Calculated properties

## HfFe$_{4}$Al$_{8}$ [I4/mmm]
r2SCAN results
total magnetic moment per atom: 0.5 μ_B/atom